Simulation summary

Task: estimate the r²SCAN result for Ag5Ca6Zn (Cmmm, No. 65).
Answer: formation energy -0.26 eV per atom

Task: estimate the r²SCAN result for Ge2Ni9V (P4/mmm, No. 123).
Answer: formation energy -0.23 eV per atom

Task: estimate the r²SCAN result for Al3AuRh2Zr3 (P-62m, No. 189).
Answer: formation energy -0.83 eV per atom

Task: estimate the r²SCAN result for B3Pt5Rh (C2/m, No. 12).
Answer: formation energy -0.25 eV per atom

Q: What does r²SCAN give for AlNiTm (P-62m, No. 189)?
A: The formation energy is -0.65 eV per atom.

Q: What does r2SCAN+rVV10 give for ordered Ba3Sb0.5AsP0.5 (P21/c, No. 14)?
A: The formation energy is -1.22 eV per atom.

Q: What does r²SCAN give for Ru2Si2Sr (Fddd, No. 70)?
A: The formation energy is -0.76 eV per atom.

Task: estimate the r2SCAN+rVV10 result for Bi2Se6Ta3 (P63/mcm, No. 193).
Answer: formation energy -0.74 eV per atom

Q: What does r²SCAN give for Ge2K2Na4O7 (P21, No. 4)?
A: The formation energy is -1.90 eV per atom.

Task: estimate the r²SCAN result for CuO4Ra2Sc (P4/mmm, No. 123).
Answer: formation energy -2.71 eV per atom

Q: What does r²SCAN give for AgInSn2 (R3m)?
A: The formation energy is 0.12 eV per atom.

Q: What does r²SCAN give for SrMg9Al3 (C2/m)?
A: The formation energy is -0.07 eV per atom.